DFT results

Ge8InNi6TlY4 (space group I-42m, #121)
functional: LDA
remark: doubtful: it includes the strain energy of another functional's geometry
formation energy: -0.54 eV per atom

Na2SiTeO6 (space group R3), neutral Te vacancy, 40-atom cell
functional: HSE06
mean outward NN displacement Δr around the defect: 0.222 Å
greatest distance moved by any host atom: 0.272 Å

(110)-oriented CaO5Sr4 surface (space group I4/m, #87), 16.9 Å thick
functional: HSE06
conduction band minimum below the vacuum level: 0.86 eV

Al2NiRu2Ti (space group P4mm, #99), hafnium incorporated on the titanium sublattice, on 1 of 4 sublattice sites
functional: rev-vdW-DF2
remark: doubtful: it includes the strain energy of another functional's geometry
substitution energy E_sub: 0.23 eV

AlRhRuSi (space group F-43m, #216), neutral aluminum vacancy, relative to the pure elements, supercell of 32 atoms
functional: vdW-DF-cx
remark: doubtful: it includes the strain energy of another functional's geometry
E_form: 1.03 eV

CoCu8 (space group I4/mmm, #139)
functional: PBEsol
polycrystalline transverse sound velocity: 2.562 km s⁻¹
elastic-constant Debye temperature T_D: 382.8 K

Ir3La2Mn (space group R-3m, #166), neutral antisite lanthanum on the manganese sublattice, relative to the pure elements, supercell of 24 atoms
functional: r²SCAN
E_form: 1.19 eV

Cr3Fe5Mn3Si5 (space group R3m, #160)
functional: PBEsol
remark: doubtful
volume per atom: 10.8 Å^3/atom

BaMnCoP2 (space group I-4m2)
functional: r²SCAN
B_0: 96 GPa

MgRh2 (space group Fd-3m, #227), lead incorporated on the magnesium sublattice, 6.25% Pb-doped
functional: SG4
average DOS within approximately ±0.4 eV of the Fermi level: 1.093 states/eV per atom

Pb5S3Te2 (space group R-3m, #166)
functional: LDA
remark: doubtful
directionally averaged hole effective mass (harmonic mean): 0.124 m₀

ZnMn2SnO6 (space group R3), neutral Mn vacancy (site 1 of 2), 40-atom cell
functional: SCAN0
theoretical energy gap between occupied and unoccupied states: 0.000 eV
total spin moment per cell: 25 μB
largest local magnetic moment (spin contribution): 4.291 μB

Al3La3PdSi2 (space group P31m, #157), neutral antisite silicon on the aluminum sublattice, calculated in a cell of 27 atoms
functional: OFR2
average DOS within approximately ±0.4 eV of the Fermi level: 0.447 states/eV per atom

Ti4N (space group Pm-3m), neutral Ti vacancy (12-fold site), 35-atom cell
functional: HSEsol
average DOS within approximately ±0.4 eV of the Fermi level: 0.652 states/eV per atom

AgNiZr4 (space group P4/mcc, #124)
functional: PET-OMat-S (machine-learned potential)
volume per atom: 20.0 Å^3/atom

Au2K3P2Rb (space group Pm, #6), neutral gold self-interstitial, relative to the pure elements, supercell of 32 atoms
functional: rev-vdW-DF2
remark: doubtful: it includes the strain energy of another functional's geometry
E_form: 1.52 eV

MgSi2O5 (space group Cmcm), (001) surface, 14.4 Å film
functional: SevenNet-l3i5+D3(BJ) (machine-learned potential)
surface energy γ: 1.07 J/m^2

half-Heusler MgNiSb, cadmium incorporated on the magnesium sublattice, on 1 of 8 sublattice sites
functional: BLYP
remark: doubtful: it includes the strain energy of another functional's geometry
substitution energy E_sub: 1.04 eV

HfSSe (space group P21/m), sheet, 1 layer
functional: rev-vdW-DF2
ionization potential (IP): 5.90 eV

LaHf2Ir2 (space group I4/mmm)
functional: LDA
average DOS within approximately ±0.2 eV of the Fermi level: 0.842 states/eV per atom

Zr3Te (space group P4/mmm), (110) surface, 10.5 Å film
functional: r²SCAN
surface energy γ: 1.32 J/m^2

TlSe-type InGaTe2 (space group I4/mcm)
functional: MS0
theoretical energy gap between occupied and unoccupied states: 0.000 eV

Sb3Sc4Se (space group Pmm2, #25), tellurium incorporated on the selenium sublattice, on 1 of 4 sublattice sites
functional: PBEsol
substitution energy E_sub: 0.63 eV

MoS3SeV (space group Pm, #6), freestanding sheet, 2 ML
functional: LDA
remark: doubtful
workfunction: 5.89 eV